[r2SCAN meta-GGA] Sc2CSe (R3m), neutral Sc vacancy (7-fold site), 28-atom cell, from the pure elements (remark: doubtful: it includes the strain energy of another functional's geometry): formation energy = 5.4 eV